First-principles data

formula, space group, functional, result
K3As2Br9, P-3m1, HSE06, calculated band gap 2.41 eV
LaRhIn2, Cmcm, PBE, elastic shear modulus 25.3 GPa; modulus of elasticity in tension 68 GPa